potassium phosphide KP8 (P-1) by r²SCAN+rVV10 → theoretical band-gap energy 2.04 eV
silver iodide AgI3 (P-6m2) by HSE06 → theoretical band-gap energy 0.56 eV
Tl2SbF5 (P4mm) by G0W0 with spin-orbit coupling → theoretical band-gap energy 6.11 eV
perovskite SrHfS3 (Pnma) by HSE06 → theoretical band-gap energy 1.51 eV